Q: What does HISS give for Pd_Hf in monoclinic HfO2 (P21/c) (net spin 0 μB at charge -2 and 1 μB at charge -3)?
A: The mass-weighted lattice relaxation ΔQ between the -2 and -3 charge states is 2.39 amu^½ Å and the largest atom displacement on changing charge state, -2/-3 is 0.20 angstrom.